DFT results

Task: estimate the r2SCAN result for rhombohedral RbAg2RhF6 (No. 148) (+1.6% biaxial (11-20) strain at constant perpendicular cell length) (remark: without LO-TO splitting).
Answer: highest-frequency Γ mode without LO–TO splitting 505 cm^-1

Task: estimate the r2SCAN result for orthorhombic Ag6BiSb (No. 25).
Answer: average volume per atom 20.0 Å³/atom